[HSE] diamond cubic Si (Fd-3m), Pt on Si's site next to interstitial O, charge +1, spin 1/2, about Cs symmetry, nucleus: Si with 4 Si at 2.35 to 2.37 Å, 6.03 Å from the atom with the most spin, mean of 2 alike (remark: probably depends on the cell's size; the isotropic part lacks core polarization): ²⁹Si A-tensor principal component of least magnitude = -4.69 MHz, ²⁹Si principal hyperfine coupling constant (intermediate in magnitude) = -5.05 MHz, largest-magnitude principal value of the ²⁹Si hyperfine tensor = -13.3 MHz
[HSE] 4H-SiC (P63mc), Si on C's site next to a vacancy of C, 4H polytype, charge -1, spin 1/2, on the quasi-cubic site of C and the quasi-cubic site of C, about C1 symmetry, nucleus: Si with 4 C at 1.89 to 1.90 Å, 6.07 Å from the atom with the most spin (remark: the isotropic part lacks core polarization): ²⁹Si A-tensor principal component of least magnitude = -20.2 MHz, ²⁹Si principal hyperfine coupling constant (intermediate in magnitude) = -20.3 MHz, largest-magnitude principal value of the ²⁹Si hyperfine tensor = -29.1 MHz